Computed values

Task: estimate the DFT (PBEsol) result for HfTiCo2Pd2In2 [P4/nmm] (2 + 2 superlattice).
Answer: net moment 0.15 μB per atom

Q: What does PBEsol+U give for CrMnO4 [Cmcm] (remark: not the ground state)?
A: The net moment is 0.83 μB per atom.
Measurements on Mn0.5Cr0.5O2 (alloy, orthorhombically distorted rutile, CaCl2 type, Pnnm) find a saturation moment per atom of 0.107 μB.

Q: What does DFT (PBEsol) give for MnZnMo2O8 [P2] ((1+1) SL)?
A: The net moment is 0.42 μB per atom.

Q: What does DFT (PBEsol) give for Co4NiPt [Pmn21] ((2+2) SL)?
A: The net moment is 1.27 μB per atom.

Q: What does OFR2 give for FePtNi2 [I-4m2]?
A: The net moment is 1.15 μB per atom.

Q: What does DFT (PBEsol) give for MgFePdPt [Pmmm] ((1+1) SL)?
A: The net moment is 0.87 μB per atom.

Task: estimate the DFT (PBEsol) result for LaCeCu2Si2 [P-3m1] ((1+1) SL).
Answer: net moment 0.11 μB per atom

Task: estimate the SCAN result for TaFeNi2 [P4/mmm].
Answer: net moment 0.23 μB per atom

Task: estimate the hybrid DFT (HSE06) result for CsGdSeS [P2/c] ((2+2) SL).
Answer: net moment 1.75 μB per atom

Q: What does DFT (PBEsol) give for Sc6Ru4FeCo [Pmmm] ((1+1) SL)?
A: The net moment is 0.14 μB per atom.

Task: estimate the MVS result for FeCoPt6 [Fm-3m] ((1+1) SL).
Answer: net moment 1.09 μB per atom

Task: estimate the DFT (PBEsol) result for FeRhPt [I4mm] (remark: not the ground state).
Answer: net moment 0.97 μB per atom

Task: estimate the DFT (PBEsol) result for Ti3Mn3O [P31m] (1 + 1 superlattice).
Answer: net moment 1.06 μB per atom

Q: What does DFT (r2SCAN) give for MoCo4Pt [F-43m] (remark: doubtful)?
A: The net moment is 1.05 μB per atom.

Q: What does HSE12 give for PtPdCo3 [Imm2]?
A: The net moment is 1.29 μB per atom.

Q: What does MS0 give for MnAg4ZnAl2 [P4/mmm]?
A: The net moment is 0.50 μB per atom.

Q: What does DFT (r2SCAN) give for MnS2 [P-3m1]?
A: The net moment is 1.00 μB per atom.

Q: What does DFT (PBEsol) give for LaCoSiP [P4/nmm]?
A: The net moment is 0.08 μB per atom.

Q: What does DFT (PBEsol) give for IrCo4Ni [C2] (remark: doubtful)?
A: The net moment is 1.19 μB per atom.

Q: What does DFT-LDA give for CoRu2Sb [P4/mmm] (remark: not the ground state)?
A: The net moment is 0.31 μB per atom.

Task: estimate the DFT (PBEsol) result for TiMnCo4Sn2 [P4/nmm] (2 + 2 superlattice).
Answer: net moment 0.88 μB per atom

Task: estimate the PBEsol+SOC result for V2FeRu [P4/mmm] ((1+1) SL).
Answer: net moment 0.35 μB per atom

Q: What does DFT-LDA give for Fe2Co4ZnSi [P4/nmm] ((2+2) SL)?
A: The net moment is 1.21 μB per atom.

Task: estimate the HSEsol result for ordered Hf0.5Ti0.5I2.5Br0.5 [Cm] ((1+1) SL) (remark: doubtful).
Answer: net moment 0.25 μB per atom

Q: What does AM05 give for rutile VO2 [P42/mnm]?
A: The net moment is 0.33 μB per atom.

Q: What does DFT (r2SCAN) give for CaFe2Ni3 [P6/mmm]?
A: The net moment is 1.24 μB per atom.

Task: estimate the DFT (r2SCAN) result for ordered ScHf0.5Ti0.5RuCo [P4mm] ((1+1) SL).
Answer: net moment 0.10 μB per atom

Task: estimate the MS-B86bl result for NbCoNi4 [F-43m].
Answer: net moment 0.35 μB per atom

Task: estimate the hybrid DFT (HSE06) result for Cu3FeS4 [P-43m].
Answer: net moment 0.38 μB per atom

Task: estimate the HLE17 result for Fe6ScAlN [P4/mmm] (2 + 2 superlattice).
Answer: net moment 1.41 μB per atom

Task: estimate the DFT (PBEsol) result for MnTe [Fm-3m] (remark: not the ground state).
Answer: net moment 2.11 μB per atom

Q: What does LAK give for Li2TiCrSe4 [P2/m]?
A: The net moment is 0.50 μB per atom.